According to r²SCAN, IrRhSrGe2 [No. 119] has a formation energy from the elements of -0.80 eV/atom.

According to SevenNet-0 (machine-learned potential), La3Zn2Cd4 [C2/m] has a G_H of 12.50 GPa, a polycrystalline Young's modulus (Hill) of 34.32 GPa, a polycrystalline Poisson's ratio ν (Hill average) of 0.373, a longitudinal acoustic velocity (polycrystalline average) of 2.953 km s⁻¹, a shear sound speed (polycrystalline) of 1.330 km s⁻¹ and a Θ_D (elastic) of 150.7 K.

According to TPSS, SnC (tin carbide) [No. 186] (uniaxial [11-20] strain of -0.8%) has a hole effective mass (harmonic mean over directions) of 0.178 m0.

According to GGA-PBEsol, Bi2NiCs2 [No. 63] (lattice fixed to that of Cs2PdBi2) has a calculated minimum direct band gap of 0.264 eV.

According to SevenNet-l3i5 (machine-learned potential), Pb7Ir3 [No. 229] has an incompressibility of 76 GPa.

At the MACE-MPA-0 (machine-learned potential) level, Sr3In3Ge2NbO14 [No. 150] (remark: without LO-TO splitting) shows a top zone-centre optical mode of 718 cm-1.

According to GGA-PBEsol, ZrMoSn2S8 [C2/m] (-1.2% uniaxial strain along [100]) has a calculated E_g of 0.00 eV.

At the SevenNet-0 (machine-learned potential) level, Pd2Pt3Fe4 [No. 12] shows a G_H of 47.08 GPa, a polycrystalline Young's modulus (Hill) of 129.6 GPa, a polycrystalline Poisson's ratio ν (Hill average) of 0.377, a longitudinal acoustic velocity (polycrystalline average) of 4.196 km s⁻¹, a shear sound speed (polycrystalline) of 1.868 km s⁻¹ and a Θ_D (elastic) of 260.6 K.

At the mBEEF level, Sn3Si3C4Ge2 [No. 156] (1 GPa) shows a density of states N(E) averaged over approximately E_F ± 0.4 eV of 0.123 states/eV per atom.

According to GGA-PBEsol, Zn2Mg [No. 15] (ε_biax = +0.5% in the (001) plane) (remark: doubtful) has a mean in-plane stress σ_∥ (positive = tensile) of 0.400 GPa.

According to r²SCAN, Mo7Ti [No. 65] (ε_biax = -1% in the (100) plane) has a cell volume per atom of 15.5 Å^3/atom.

At the HSE06 level, GaHf2C [No. 160] (2 GPa) (remark: doubtful: the average over energy may be far from the value at the Fermi level itself, and can even change the other way) shows a density of states N(E) averaged over approximately E_F ± 0.2 eV of 0.188 states/eV per atom.

According to vdW-DF-C09, Hg2Zn4SeTe5 [P3m1] has a cell volume per atom of 29.9 Å^3/atom.

According to mBEEF, Mg7Se5Te2 [No. 160] (uniaxial [11-20] strain of +1%) has a calculated minimum direct band gap of 2.565 eV.

At the Stillinger-Weber (force field) level, Hg3Zn4Te7 [R3m] shows a cell volume per atom of 30.5 Å^3/atom.

At the HSE06 level, Cs2NiBr5 [P4/mmm] shows an incompressibility of 10 GPa.

At the HISS level, TaPd3TeSe7 [No. 6] (lattice fixed to that of Pt3TaTeSe7) shows a density of states N(E) averaged over approximately E_F ± 0.4 eV of 0.321 states/eV per atom.

According to vdW-DF2, Pd3Si4 [No. 166] (remark: doubtful: it relaxed to a cell whose proportions differ from the given one's by over 8%) has a formation energy from the elements of -0.07 eV/atom.

According to GGA-PBEsol, Ge3Si2C [No. 156] has a cell volume per atom of 18.2 Å^3/atom.

At the r2SCAN+rVV10 level, NbTaTi10 [No. 12] (ε_biax = +2.4% in the (001) plane) shows a calculated E_g of 0.00 eV.

At the PET-OMat-S (machine-learned potential) level, FeAu2In [Pmmm] shows a cell volume per atom of 17.6 Å^3/atom.

At the r²SCAN level, AlCsSe2 [No. 15] shows an incompressibility of 15 GPa.

According to HSE06+D3(BJ), C4HClN2S2 [P21/c] (at 0.5 GPa) (remark: without LO-TO splitting) has a top zone-centre optical mode of 3200 cm-1.

At the SOGGA level, HgHf2C [No. 63] shows a density of states N(E) averaged over approximately E_F ± 0.2 eV of 0.299 states/eV per atom.

At the rSCAN level, RbSbV2O6 [No. 121] (remark: doubtful: it includes the strain energy of another functional's geometry) shows a formation energy from the elements of -2.05 eV/atom.

According to r²SCAN, Ag8V [No. 139] (lattice fixed to that of VPt8) has a mean nearest-neighbour distance of 2.756 Å and a mean bond length between the Ag site and its 12 nearest neighbours of 2.770 Å.

At the GGA-PBEsol level, Zn2ScAl3O8 [Cm] (remark: doubtful) shows a hole effective mass (harmonic mean over directions) of 2.024 m0.

According to r²SCAN, Al4Ni2IrCu [No. 25] has a formation energy from the elements of -0.67 eV/atom.

At the r²SCAN level, Zn6Te5O [I222] shows a formation energy from the elements of -0.47 eV/atom.

At the AM05 level, AgRh5 [No. 65] shows a density of states N(E) averaged over approximately E_F ± 0.2 eV of 1.761 states/eV per atom.

At the MS0 level, CdGeTeO6 [P-31m] shows a density of states N(E) averaged over approximately E_F ± 0.4 eV of 0.579 states/eV per atom.

According to r²SCAN, Ta6O [No. 12] has a Θ_D (elastic) of 328.1 K.